According to r2SCAN, TaVNb2O10 (Cm) (at 5 GPa) (remark: doubtful: the cells may differ in a second way, such as a distortion that only some of them made, so their differences needn't come from the stated change) has a theoretical bandgap energy of 1.6 eV.
At the MS2 level, Ag3SBr (R3) (remark: doubtful: it includes the strain energy of another functional's geometry) shows an E_f of -0.1 eV per atom.
At the PET-MAD-S 1.6 (machine-learned potential) level, Mo2Ru2CAs3 (P3m1) shows an E_f of 0.1 eV per atom.
At the PBE level, ScGaO3 (R32) (remark: doubtful) shows a hole effective mass (harmonic mean over directions) of 1.449 m_0.